Relaxed structures from a DFT study of an ordered monolayer of the sulfonic acid C10H5F17O3S (R-SO3H → RSO3* + H*, R = 1H,1H,2H,2H-perfluorodecyl, H* on a surface anion) on bare rutile SnO2(110)

They can include metastable forms, forms that only their symmetry keeps from distorting, and reference structures, such as a clean host or a free molecule. Many lattices were held, and may come from another functional. Learned potentials proposed many of the starting structures, and made any amorphous part.

A slab (20 C, 34 F, 10 H, 54 O, 2 S and 24 Sn atoms), relaxed in rev-vdW-DF2 with the first 36 atoms held:
144
Lattice="7.8635 5.4987 0 -3.8451 5.4987 0 0 0 48" pbc="T T F"
O 0.697 4.582 1
O 3.318 6.415 1
O 5.939 8.248 1
Sn -0.614 3.666 2.164
Sn 2.007 5.498 2.164
Sn 4.628 7.331 2.164
O 0.594 1.937 2.285
O 3.216 3.77 2.285
O -1.823 5.394 2.286
O 5.837 5.603 2.285
O 0.799 7.226 2.286
O 3.42 9.059 2.286
Sn 2.619 1.833 2.57
Sn 5.24 3.666 2.57
Sn 7.861 5.499 2.57
O 0.697 4.582 3.616
O 3.318 6.415 3.616
O 5.939 8.248 3.616
O 2.619 1.833 4.556
O 5.24 3.666 4.556
O 7.861 5.499 4.556
Sn 0.696 4.582 5.634
Sn 3.317 6.415 5.634
Sn 5.939 8.248 5.634
O 0.139 2.589 5.745
O 2.76 4.421 5.745
O -1.367 4.743 5.744
O 5.381 6.254 5.745
O 1.254 6.576 5.744
O 3.875 8.409 5.744
Sn 1.308 0.917 5.898
Sn 3.929 2.749 5.898
Sn 6.551 4.582 5.898
O 2.619 1.833 7.166
O 5.24 3.666 7.166
O 7.861 5.499 7.166
O -1.929 2.762 7.767
O 0.691 4.595 7.773
O 3.304 6.422 7.767
Sn -0.612 3.674 9.097
Sn 1.998 5.5 9.086
Sn 4.624 7.337 9.083
Sn -0.006 0.011 9.238
O 0.568 1.997 9.154
O 3.178 3.815 9.204
O -1.786 5.354 9.185
O 5.794 5.65 9.161
O 0.824 7.188 9.233
O 3.442 9.015 9.201
Sn 2.611 1.834 9.269
Sn 5.234 3.675 9.258
O -1.907 2.733 10.421
O 3.309 6.394 10.424
O 0.712 4.583 10.466
O -0.015 0.069 11.258
O 5.206 3.71 11.34
O 2.577 1.844 11.352
O 3.869 8.419 12.401
Sn 0.662 4.618 12.549
O -1.39 4.743 12.505
O 5.353 6.26 12.489
Sn 3.318 6.442 12.48
Sn 5.926 8.254 12.487
O 0.112 2.636 12.637
Sn 3.902 2.77 12.628
Sn 6.596 4.627 12.628
O 1.265 6.599 12.621
Sn 1.246 0.903 12.719
O 2.735 4.475 12.728
O 2.635 1.847 14
O 5.234 3.679 14.003
O 7.823 5.488 13.955
O 0.298 4.695 14.632
O 3.539 6.782 14.61
O 5.692 8.08 14.611
H 1.758 8.611 14.72
H 2.325 2.442 14.768
S 4.588 7.475 15.454
H 5.653 5.403 15.595
O 2.041 3.527 15.912
S 1.026 4.598 15.959
C 5.423 6.173 16.343
O 1.495 5.877 16.435
O 4.006 8.428 16.354
H -0.716 3.158 16.6
H 6.37 6.609 16.691
C -0.273 4.047 17.066
H -1.023 4.852 17.095
H 3.579 5.34 17.16
F 1.323 8.85 17.29
C 4.576 5.651 17.501
C 5.269 4.453 18.123
H 1.137 2.984 18.31
F 6.609 4.714 18.318
H 4.448 6.434 18.264
C 0.361 3.758 18.424
H 0.844 4.66 18.828
F -1.477 2.311 18.914
F 3.305 3.985 19.364
C -0.637 3.271 19.456
C 4.668 4.057 19.499
F 0.554 7.177 19.593
F 2.62 7.973 19.736
F -1.441 4.296 19.904
C 1.324 8.19 20.102
F 0.664 1.458 20.232
F 4.953 5.068 20.375
C 0.097 2.629 20.674
F 1.103 3.479 21.042
F 2.319 6.026 21.595
F 5.899 7.305 21.562
C 1.237 8.154 21.667
C -0.763 2.325 21.945
F 3.881 3.181 22.048
F 0.169 6.084 22.163
F 2.245 8.929 22.161
C 1.368 6.722 22.288
F 7.683 5.555 22.387
F -0.986 3.494 22.614
C -0.056 1.308 22.915
F 1.271 1.621 22.995
F 1.805 4.353 23.718
C 1.778 6.746 23.804
F 3.112 7.028 23.885
F 5.858 6.903 24.293
C -0.647 1.303 24.368
F 1.077 7.732 24.436
C 1.505 5.395 24.549
F 2.918 9.991 24.748
F -2.835 5.164 24.914
F 0.185 5.339 24.879
F -0.16 2.384 25.044
C 7.575 5.504 25.172
F 3.64 4.968 25.571
C 2.341 5.197 25.857
F 1.856 4.128 26.527
F 2.246 6.29 26.649
C 7.408 5.659 26.721
F 6.274 6.375 26.988
F 4.438 8.955 27.097
F 0.619 0.835 27.216
F 2.257 9.213 27.256
C 3.452 9.797 27.485
F 3.571 10.026 28.811

A slab (20 C, 34 F, 10 H, 54 O, 2 S and 24 Sn atoms), relaxed in rev-vdW-DF2 with the first 36 atoms held:
144
Lattice="-9.0874 1.8329 0 1.2239 -7.3316 0 0 0 48" pbc="T T F"
O -0.701 -4.583 1
O -7.167 -0.917 1
O -4.546 0.916 1
Sn -2.011 -5.499 2.164
Sn 0.61 -3.666 2.164
Sn -5.856 0 2.164
O -5.841 -5.604 2.286
O -3.22 -3.771 2.286
O -7.269 -3.562 2.285
O -0.599 -1.938 2.286
O -4.648 -1.729 2.285
O -2.027 0.104 2.285
Sn -5.245 -3.666 2.57
Sn -2.623 -1.833 2.57
Sn -0.002 0 2.57
O -0.701 -4.583 3.616
O -7.167 -0.917 3.616
O -4.546 0.916 3.616
O -5.245 -3.666 4.556
O -2.624 -1.833 4.556
O -0.003 0 4.556
Sn -0.701 -4.582 5.634
Sn -7.167 -0.917 5.634
Sn -4.546 0.916 5.634
O -1.258 -6.576 5.745
O -2.765 -4.422 5.744
O -7.725 -2.91 5.745
O -0.144 -2.589 5.744
O -5.103 -1.077 5.745
O -6.61 1.077 5.744
Sn -6.555 -4.582 5.898
Sn -3.934 -2.749 5.898
Sn -1.313 -0.916 5.898
O -5.245 -3.666 7.166
O -2.623 -1.833 7.166
O -0.002 0 7.166
O -3.33 -6.41 7.768
O -0.71 -4.565 7.769
O -7.171 -0.903 7.776
Sn -2.016 -5.494 9.082
Sn 0.61 -3.655 9.093
Sn -5.863 0.005 9.099
Sn 1.218 -7.32 9.242
O -5.809 -5.642 9.186
O -3.194 -3.807 9.234
O -7.303 -3.503 9.155
O -0.574 -1.979 9.204
O -4.684 -1.682 9.203
O -2.064 0.156 9.162
Sn -5.256 -3.662 9.263
Sn -2.627 -1.82 9.256
O -0.684 -4.592 10.427
O -4.541 0.902 10.428
O -7.165 -0.919 10.469
O -7.863 -5.468 11.273
O -5.333 -3.623 11.337
O -2.638 -1.771 11.334
O -2.794 -4.393 12.431
O -1.282 -6.552 12.5
Sn -3.327 -6.383 12.495
Sn -0.716 -4.579 12.483
O -6.584 1.105 12.531
Sn -3.967 -2.728 12.595
O -0.17 -2.605 12.578
Sn -7.19 -0.87 12.555
Sn -6.617 -4.589 12.717
O -7.755 -2.85 12.698
O -5.108 -1.029 12.666
Sn -1.28 -0.874 12.653
O 1.167 -7.31 13.959
O -5.197 -3.696 13.987
O -2.654 -1.83 14.006
O -2.993 -6.23 14.647
O -1.136 -4.534 14.598
O -7.106 -0.556 14.627
H -2.235 -2.444 14.654
H -5.651 -3.213 14.762
S -2.089 -5.337 15.468
H -0.277 -6.804 15.605
O -6.726 -2.665 15.832
S -7.234 -1.289 15.955
C -1.017 -6.473 16.354
O -2.819 -4.47 16.352
O -8.556 -1.153 16.52
H -5.083 -0.601 16.635
H -2.875 0.003 16.632
H -6.284 0.716 16.662
C -6.096 -0.326 16.961
H 0.743 -5.969 17.522
C -0.345 -5.811 17.566
H -0.506 -4.724 17.579
C -6.31 -0.481 18.465
F -6.103 -2.862 18.699
F -4.248 -1.665 18.702
H -7.381 -0.574 18.701
C -0.869 -6.406 18.856
F -2.245 -6.264 18.927
F -1.821 -0.429 18.888
H -5.946 0.436 18.952
C -5.568 -1.652 19.094
F -0.354 -4.398 20.017
C -0.232 -5.761 20.123
F -7.992 -4.259 20.084
C -5.65 -1.571 20.652
F -6.982 -1.646 20.964
F -5.193 -0.332 21.029
F -3.557 -2.624 21.117
F -5.381 -3.872 21.27
C -0.844 -6.19 21.501
C -4.864 -2.63 21.503
F -2.145 -0.223 21.527
F -2.101 -5.665 21.576
F -7.826 -4.274 22.626
C -0.041 -5.733 22.772
F -0.114 -4.371 22.866
C -4.929 -2.319 23.047
F -4.143 -1.229 23.29
F -6.216 -2.016 23.381
F -3.236 -3.926 23.514
F -5.324 -4.489 23.982
C -4.427 -3.464 23.99
C -0.552 -6.365 24.117
F -1.4 -0.347 24.134
F -1.909 -6.289 24.171
F -7.753 -3.516 25.197
C 0.025 -5.666 25.404
C -4.204 -2.951 25.471
F -2.97 -2.372 25.522
F -0.668 -4.511 25.627
F -5.145 -2.007 25.776
F -3.39 -5.045 26.254
F -5.528 -4.583 26.622
C -4.272 -4.055 26.573
F -0.346 -0.218 26.596
C -0.062 -6.567 26.685
F -2.525 0.193 26.752
C 0.177 -5.807 28.032
C -3.944 -3.551 28.02
F -7.807 -3.196 27.957
F -2.724 -2.98 28.09
F -0.883 -5.033 28.343
F -4.868 -2.653 28.43
F -3.976 -4.616 28.854
F 0.35 -6.715 29.018

A slab (20 C, 34 F, 10 H, 54 O, 2 S and 24 Sn atoms), relaxed in rev-vdW-DF2 with the first 36 atoms held:
144
Lattice="7.8635 5.4987 0 -3.8451 5.4987 0 0 0 48" pbc="T T F"
O 0.697 4.582 1
O 3.318 6.415 1
O 5.939 8.248 1
Sn -0.614 3.666 2.164
Sn 2.007 5.498 2.164
Sn 4.628 7.331 2.164
O 0.594 1.937 2.285
O 3.216 3.77 2.285
O -1.823 5.394 2.286
O 5.837 5.603 2.285
O 0.799 7.226 2.286
O 3.42 9.059 2.286
Sn 2.619 1.833 2.57
Sn 5.24 3.666 2.57
Sn 7.861 5.499 2.57
O 0.697 4.582 3.616
O 3.318 6.415 3.616
O 5.939 8.248 3.616
O 2.619 1.833 4.556
O 5.24 3.666 4.556
O 7.861 5.499 4.556
Sn 0.696 4.582 5.634
Sn 3.317 6.415 5.634
Sn 5.939 8.248 5.634
O 0.139 2.589 5.745
O 2.76 4.421 5.745
O -1.367 4.743 5.744
O 5.381 6.254 5.745
O 1.254 6.576 5.744
O 3.875 8.409 5.744
Sn 1.308 0.917 5.898
Sn 3.929 2.749 5.898
Sn 6.551 4.582 5.898
O 2.619 1.833 7.166
O 5.24 3.666 7.166
O 7.861 5.499 7.166
O -1.916 2.748 7.767
O 0.698 4.574 7.776
O 3.316 6.405 7.77
Sn -0.607 3.669 9.092
Sn 2.001 5.491 9.103
Sn 4.626 7.328 9.082
O 0.569 1.981 9.226
O 3.177 3.812 9.184
O -1.791 5.352 9.215
O 5.807 5.648 9.194
O 0.824 7.17 9.153
O 3.459 9.017 9.171
Sn 1.395 9.155 9.241
Sn 7.86 5.497 9.255
Sn -1.219 7.332 9.269
O -1.917 2.761 10.416
O 3.297 6.423 10.433
O 0.684 4.587 10.477
O -1.175 7.332 11.348
O 1.396 9.099 11.264
O 4.021 10.981 11.333
O 5.385 6.237 12.416
Sn 3.325 6.412 12.502
Sn 5.948 8.207 12.467
O 3.908 8.399 12.472
O 0.128 2.568 12.586
O 2.758 4.435 12.587
Sn 0.709 4.559 12.572
Sn -2.514 6.401 12.608
Sn 2.669 10.03 12.628
O -1.359 4.692 12.682
O 1.271 6.537 12.689
Sn 0.139 8.274 12.732
O -0.005 0.008 13.993
O 2.551 1.878 13.978
O 5.262 3.716 13.956
O 3.565 6.673 14.618
O 5.756 7.921 14.601
O 0.798 4.374 14.691
H -3.476 4.977 14.734
H -1.067 6.794 14.788
S 4.61 7.376 15.442
H 5.526 5.243 15.625
O -1.017 5.616 15.816
S 0.319 5.004 15.989
O 4.078 8.407 16.293
C 5.352 6.044 16.365
H -0.683 2.966 16.538
O 1.317 5.856 16.585
H 6.309 6.42 16.753
H 1.059 3.024 16.971
C 0.1 3.564 17.023
H 3.432 5.311 17.098
F 1.102 8.754 17.332
C 4.426 5.579 17.486
C 5.037 4.36 18.152
H 4.294 6.375 18.234
F 6.377 4.581 18.417
C -0.248 3.966 18.457
H -1.209 4.502 18.502
H 0.534 4.624 18.867
F 6.376 7.5 19.009
F 0.732 1.899 19.11
C -0.349 2.729 19.331
F 3.001 3.895 19.271
C 4.351 4.006 19.497
F 0.188 7.142 19.795
F 2.274 7.887 19.787
C 1.001 8.171 20.188
F 4.546 5.064 20.343
C -0.417 3.045 20.852
F -1.408 3.97 21.045
F 0.78 3.614 21.202
F -0.067 0.71 21.297
C -0.696 1.815 21.793
F 2.131 6.163 21.825
F 5.822 7.081 21.814
C 0.984 8.262 21.75
F 3.627 3.284 22.137
F 1.988 9.106 22.126
F 0.008 6.213 22.477
C 1.19 6.895 22.491
C -0.21 2.045 23.265
F 1.155 1.984 23.284
F -0.617 3.288 23.658
F 7.126 5.258 23.72
C 1.662 7.07 23.98
F 2.986 7.405 23.982
F 1.882 4.693 24.132
C 7.1 6.495 24.292
F 5.81 6.821 24.594
F 0.946 8.083 24.551
C 1.476 5.782 24.85
F 0.155 5.651 25.159
F -2.625 5.739 25.373
C 0.067 0.93 25.62
F 0.387 2.198 26.012
F 3.597 5.605 25.967
C 2.278 5.778 26.192
F 6.478 4.648 26.312
C 7.171 5.722 26.795
F 2.093 6.939 26.863
F 1.836 4.756 26.959
F 6.292 6.605 27.345
F 4.953 9.609 27.529
C -3.598 5.201 27.932
F -2.723 6.165 28.301
F 3.514 10.362 29.002

A slab (10 C, 17 F, 5 H, 35 O, 1 S and 16 Sn atoms), relaxed in rev-vdW-DF2 with the first 24 atoms held:
84
Lattice="5.2423 3.6658 0 -3.8451 5.4987 0 0 0 48" pbc="T T F"
O 0.697 4.582 1
O 3.318 6.415 1
Sn -0.614 3.666 2.164
Sn 2.007 5.498 2.164
O 0.594 1.937 2.285
O 3.216 3.77 2.285
O -1.823 5.394 2.286
O 0.799 7.226 2.286
Sn 2.619 1.833 2.57
Sn 5.24 3.666 2.57
O 0.697 4.582 3.616
O 3.318 6.415 3.616
O 2.619 1.833 4.556
O 5.24 3.666 4.556
Sn 0.696 4.582 5.634
Sn 3.317 6.415 5.634
O 0.139 2.589 5.745
O 2.76 4.421 5.745
O -1.367 4.743 5.744
O 1.254 6.576 5.744
Sn 1.308 0.917 5.898
Sn 3.93 2.749 5.898
O 2.619 1.833 7.166
O 5.24 3.666 7.166
O -1.917 2.758 7.769
O 0.681 4.585 7.764
Sn -0.617 3.669 9.103
Sn 2.004 5.501 9.061
O 0.57 1.994 9.198
Sn 5.229 3.674 9.24
O 3.17 3.814 9.159
O -1.793 5.352 9.209
O 0.83 7.182 9.178
Sn -1.221 7.333 9.278
O 0.711 4.605 10.426
O 3.307 6.384 10.44
O 5.172 3.693 11.267
O -1.194 7.344 11.366
O -1.39 4.733 12.429
O 0.152 2.636 12.507
Sn -1.916 2.744 12.508
Sn 0.659 4.627 12.478
Sn 1.261 0.898 12.626
Sn 3.948 2.793 12.721
O 2.699 4.455 12.72
O 1.268 6.57 12.685
O 0.013 0.028 13.94
O -1.238 7.276 14.01
O -1.549 2.853 14.668
O 0.233 4.61 14.655
H 2.123 2.209 14.763
S -0.383 3.458 15.405
O 0.628 2.505 15.824
H -2.905 5.046 15.836
H 2.075 7.09 16.511
C -2.663 4.387 16.687
F 3.969 4.137 16.884
C -1.154 4.173 16.862
H -0.612 5.111 17.055
H -0.933 3.458 17.668
F -0.102 7.644 17.824
C 4.327 3.378 17.965
C -3.208 4.999 17.958
F -2.605 6.213 18.193
F 1.817 5.113 18.388
F -2.902 4.189 19.042
F 1.615 3.044 19.143
F -0.936 1.685 19.28
C 3.779 4.087 19.257
C 2.219 4.241 19.367
F -0.146 5.928 19.902
F 4.218 3.408 20.353
F -0.473 3.898 20.738
C 1.746 4.755 20.785
C 0.213 5.068 20.899
F 2.445 5.881 21.106
F -2.355 6.415 21.386
F 2.032 3.781 21.697
C -0.223 5.713 22.262
F 0.286 6.973 22.339
C -1.775 5.819 22.453
F -2.325 4.599 22.625
F 0.266 4.975 23.301
F -2.023 6.563 23.553

A slab (10 C, 17 F, 5 H, 35 O, 1 S and 16 Sn atoms), relaxed in rev-vdW-DF2 with the first 24 atoms held:
84
Lattice="5.2423 3.6658 0 -3.8451 5.4987 0 0 0 48" pbc="T T F"
O 0.697 4.582 1
O 3.318 6.415 1
Sn -0.614 3.666 2.164
Sn 2.007 5.498 2.164
O 0.594 1.937 2.285
O 3.216 3.77 2.285
O -1.823 5.394 2.286
O 0.799 7.226 2.286
Sn 2.619 1.833 2.57
Sn 5.24 3.666 2.57
O 0.697 4.582 3.616
O 3.318 6.415 3.616
O 2.619 1.833 4.556
O 5.24 3.666 4.556
Sn 0.696 4.582 5.634
Sn 3.317 6.415 5.634
O 0.139 2.589 5.745
O 2.76 4.421 5.745
O -1.367 4.743 5.744
O 1.254 6.576 5.744
Sn 1.308 0.917 5.898
Sn 3.93 2.749 5.898
O 2.619 1.833 7.166
O 5.24 3.666 7.166
O -1.911 2.748 7.765
O 0.688 4.574 7.769
Sn -0.613 3.663 9.104
Sn 2.008 5.497 9.063
O 0.563 1.98 9.211
O 3.183 3.816 9.18
O -1.8 5.338 9.199
O 0.843 7.184 9.161
Sn -1.217 7.324 9.241
Sn 5.234 3.665 9.279
O 0.706 4.613 10.442
O 3.302 6.394 10.428
O -1.161 7.304 11.269
O 5.206 3.654 11.368
O 0.158 2.599 12.43
Sn -1.89 2.706 12.48
Sn 0.686 4.588 12.511
O -1.382 4.696 12.512
Sn -2.492 6.435 12.629
O 2.743 4.429 12.685
O 1.312 6.542 12.722
Sn 0.062 8.204 12.723
O -1.247 7.308 13.943
O 0.005 0.057 14.011
O -1.465 2.725 14.659
O 0.323 4.473 14.676
H -3.357 5.124 14.764
S -0.849 3.876 15.408
O -1.858 4.836 15.819
H 1.664 2.284 15.87
H 1.925 3.904 16.553
C 1.415 2.943 16.72
C -0.095 3.164 16.876
F 0.021 6.863 16.943
H -0.643 2.229 17.066
H -0.322 3.883 17.677
F 4.076 3.354 17.892
C 1.942 2.326 17.997
C -0.35 7.618 18.023
F 1.339 1.11 18.219
F 2.155 5.89 18.457
F 1.62 3.132 19.079
F -2.891 4.293 19.218
F -0.336 5.646 19.341
C 0.189 6.911 19.319
C 1.749 6.76 19.437
F 4.122 5.086 19.967
F -0.258 7.591 20.411
F -0.808 3.446 20.816
C 2.22 6.245 20.855
C -1.488 2.272 20.969
F 1.525 5.117 21.175
F 1.084 0.926 21.466
F 1.929 7.218 21.767
C -1.054 1.622 22.329
F 3.689 4.022 22.394
C 0.498 1.525 22.527
F 1.041 2.748 22.695
F -1.553 2.349 23.37
F 0.745 0.788 23.633

A slab (10 C, 17 F, 5 H, 35 O, 1 S and 16 Sn atoms), relaxed in rev-vdW-DF2 with the first 24 atoms held:
84
Lattice="-6.4663 3.6658 0 -5.2423 -3.6658 0 0 0 48" pbc="T T F"
O -7.167 -0.917 1
O -4.546 0.916 1
Sn -5.856 0 2.164
Sn -3.235 1.833 2.164
O -4.648 -1.729 2.285
O -9.686 -0.105 2.286
O -2.027 0.104 2.285
O -7.065 1.728 2.286
Sn -2.623 -1.833 2.57
Sn -0.002 0 2.57
O -7.167 -0.917 3.616
O -4.546 0.916 3.616
O -2.624 -1.833 4.556
O -0.003 0 4.556
Sn -7.167 -0.917 5.634
Sn -4.546 0.916 5.634
O -5.103 -1.077 5.745
O -9.231 -0.756 5.744
O -2.482 0.756 5.745
O -6.61 1.077 5.744
Sn -3.934 -2.749 5.898
Sn -1.313 -0.916 5.898
O -2.623 -1.833 7.166
O -0.002 0 7.166
O -7.162 -0.915 7.766
O -4.538 0.898 7.768
Sn -5.853 -0.009 9.096
Sn -3.228 1.829 9.073
O -4.683 -1.692 9.197
O -9.657 -0.161 9.176
O -2.048 0.148 9.202
O -7.019 1.677 9.173
Sn -9.083 1.824 9.239
Sn -6.463 3.657 9.279
O -7.191 -0.907 10.443
O -4.525 0.917 10.431
O -9.07 1.799 11.268
O -6.451 3.622 11.362
O -5.116 -1.112 12.46
Sn -7.156 -0.905 12.518
Sn -4.502 0.856 12.481
O -2.455 0.784 12.645
O -6.56 1.061 12.559
O -9.204 -0.827 12.703
Sn -10.359 0.901 12.668
Sn -7.816 2.703 12.682
O -9.111 1.814 13.939
O -0.041 0.021 14.015
O -4.645 0.627 14.632
O -6.766 -0.701 14.747
H -6.261 3.063 14.749
S -5.915 0.35 15.399
O -6.614 1.574 15.744
H -3.892 -1.698 15.913
H -5.352 -2.515 16.572
C -4.618 -1.713 16.747
C -5.324 -0.366 16.913
F -9.171 -0.181 17.065
H -4.647 0.408 17.307
H -6.204 -0.427 17.567
C -3.851 -1.986 18.029
F -2.749 -1.156 18.098
C -9.838 0.204 18.202
F -5.715 3.091 18.322
F -7.793 -1.998 18.676
F -4.639 -1.69 19.129
F -7.714 0.619 19.188
C -8.891 -0.037 19.434
C -8.536 -1.541 19.734
F -4.435 1.382 19.811
F -1.264 0.028 20.266
F -9.47 0.5 20.545
C -7.736 -1.744 21.078
F -6.655 -0.91 21.073
C -1.995 0.454 21.336
F -3.093 -0.347 21.472
F -6.509 1.915 21.904
F -8.56 -1.398 22.109
F -5.181 -2.669 22.433
C -1.096 0.295 22.612
C -7.158 2.485 22.945
F -8.24 1.737 23.249
F -1.752 0.791 23.7
F -6.329 2.5 24.012

A slab (20 C, 34 F, 10 H, 86 O, 2 S and 40 Sn atoms), relaxed in rev-vdW-DF2 with the first 60 atoms held:
192
Lattice="-14.3298 -1.8329 0 1.2239 -7.3316 0 0 0 48" pbc="T T F"
O -3.322 -6.416 1
O -12.409 -4.583 1
O -0.701 -4.583 1
O -9.788 -2.75 1
O -7.167 -0.917 1
Sn -4.632 -7.332 2.164
Sn -2.011 -5.499 2.164
Sn -11.099 -3.666 2.164
Sn 0.61 -3.666 2.164
Sn -8.477 -1.833 2.164
O -8.462 -7.437 2.286
O -12.511 -7.227 2.285
O -0.803 -7.227 2.285
O -5.841 -5.604 2.286
O -9.89 -5.394 2.285
O -3.22 -3.771 2.286
O -7.269 -3.561 2.285
O -12.307 -1.938 2.286
O -0.599 -1.938 2.286
O -4.648 -1.729 2.285
Sn -10.487 -7.332 2.57
Sn -7.866 -5.499 2.57
Sn -5.245 -3.666 2.57
Sn -2.623 -1.833 2.57
Sn -0.002 0 2.57
O -3.322 -6.416 3.616
O -12.409 -4.583 3.616
O -0.701 -4.583 3.616
O -9.788 -2.75 3.616
O -7.167 -0.917 3.616
O -10.487 -7.331 4.556
O -7.866 -5.498 4.556
O -5.245 -3.666 4.556
O -2.624 -1.833 4.556
O -0.003 0 4.556
Sn -3.322 -6.415 5.634
Sn -12.41 -4.582 5.634
Sn -0.701 -4.582 5.634
Sn -9.788 -2.749 5.634
Sn -7.167 -0.916 5.634
O -8.007 -8.088 5.744
O -12.967 -6.576 5.745
O -1.258 -6.576 5.745
O -5.386 -6.255 5.744
O -10.346 -4.743 5.745
O -2.765 -4.422 5.744
O -7.725 -2.91 5.745
O -11.852 -2.589 5.744
O -0.144 -2.589 5.744
O -5.103 -1.077 5.745
Sn -11.798 -8.248 5.898
Sn -9.176 -6.415 5.898
Sn -6.555 -4.582 5.898
Sn -3.934 -2.749 5.898
Sn -1.313 -0.916 5.898
O -10.487 -7.332 7.166
O -7.866 -5.499 7.166
O -5.245 -3.666 7.166
O -2.623 -1.833 7.166
O -0.002 0 7.166
O -9.781 -2.752 7.747
O -5.919 -8.242 7.764
O -3.321 -6.428 7.775
O -12.427 -4.601 7.76
O -0.696 -4.581 7.772
Sn -11.106 -3.675 9.029
Sn -8.462 -1.825 9.043
O -8.424 -7.492 9.132
Sn -4.629 -7.333 9.113
Sn -2.008 -5.5 9.077
Sn 0.605 -3.676 9.11
O -12.542 -7.187 9.219
O -0.825 -7.18 9.199
O -5.803 -5.651 9.198
O -9.926 -5.343 9.157
O -3.196 -3.824 9.184
O -7.301 -3.515 9.204
O -12.272 -1.99 9.187
O -0.557 -1.986 9.183
Sn -2.621 -1.838 9.242
O -4.687 -1.687 9.199
Sn -10.476 -7.33 9.262
Sn -7.868 -5.509 9.263
Sn -5.246 -3.669 9.279
Sn -14.327 -1.839 9.279
O -3.296 -6.415 10.444
O -12.383 -4.569 10.425
O -9.791 -2.741 10.376
O -5.982 -8.245 10.45
O -0.733 -4.572 10.454
O -10.402 -7.357 11.304
O -7.91 -5.538 11.3
O -2.613 -1.858 11.274
O -5.248 -3.692 11.362
O -14.315 -1.867 11.361
O -12.984 -6.594 12.448
Sn -9.778 -2.755 12.372
Sn -5.941 -8.235 12.531
Sn -3.284 -6.475 12.499
O -5.338 -6.269 12.541
Sn -12.377 -4.623 12.48
Sn -0.694 -4.564 12.533
O -0.101 -2.596 12.55
O -5.125 -1.111 12.47
Sn -11.744 -8.238 12.647
O -10.333 -4.692 12.65
O -1.236 -6.54 12.668
Sn -6.614 -4.635 12.664
O -2.745 -4.49 12.717
O -7.746 -2.884 12.673
Sn -3.901 -2.762 12.676
O -11.808 -2.635 12.69
Sn -1.352 -0.955 12.686
O -7.99 -8.166 12.757
Sn -9.177 -6.43 12.826
O -2.645 -1.847 13.942
O -10.565 -7.319 13.974
O 1.198 -7.311 13.999
O -7.829 -5.516 13.98
O -5.301 -3.638 14.001
O -12.509 -4.824 14.623
O -5.59 -8.018 14.737
O -3.447 -6.727 14.661
H -5.068 -4.263 14.739
O -0.281 -4.346 14.759
H -14.111 -2.41 14.752
S -4.734 -6.98 15.407
S -13.757 -5.135 15.419
H -11.875 -7.194 15.617
O -5.411 -5.743 15.742
O -0.128 -2.091 15.802
H -3.912 -1.63 15.944
F -11.528 -1.828 16.292
H -5.348 -2.541 16.516
H -13.076 -8.058 16.641
C -12.371 -7.214 16.604
C -4.665 -1.71 16.749
C -4.218 -7.736 16.93
C -13.092 -5.893 16.89
F -2.567 -3.607 16.963
H -12.415 -5.119 17.286
H -3.61 -6.956 17.414
F -10.262 -6.496 17.398
F -9.782 -3.659 17.371
H -5.144 -7.868 17.509
C -11.264 -7.419 17.618
H 0.391 -4.167 17.578
C -11.855 -1.518 17.585
F -8.35 -8.268 17.926
F -12.82 -2.401 17.999
C -3.937 -1.995 18.048
C -3.271 -3.404 18.119
F -4.27 -4.341 18.178
F -2.945 -1.05 18.237
F -1.347 -5.567 18.372
F -7.66 -5.119 18.407
C -10.573 -1.692 18.476
C -10.048 -3.169 18.617
F -11.73 -7.202 18.902
F -7.768 -2.521 18.971
F -1.192 -2.831 19.109
F -4.801 -1.885 19.12
F -11.036 -3.92 19.189
C -2.297 -3.605 19.337
C -8.753 -3.308 19.504
F -5.705 -6.546 19.553
C -1.829 -5.09 19.566
C -8.183 -4.77 19.618
F -9.627 -8.557 19.727
F 0.378 -7.139 19.682
F -2.909 -5.836 19.929
F -9.194 -5.629 19.936
F 0.352 -4.474 20.323
F -6.117 -3.974 20.544
F -2.911 -3.18 20.477
C -6.35 -6.32 20.72
C -0.713 -5.257 20.665
C -7.073 -4.932 20.716
F -9.043 -2.862 20.76
F -7.233 -7.32 20.929
C -0.19 -6.727 20.853
F -13.308 -3.092 20.972
F -1.249 -7.537 21.145
F -5.441 -6.326 21.719
F -12.44 -7.836 21.816
F -7.636 -4.782 21.949
F -1.224 -4.825 21.853
C 0.873 -6.894 21.995
C -14.033 -2.819 22.078
F -0.651 -1.939 22.227
F 0.274 -6.649 23.196
F -13.212 -2.851 23.15
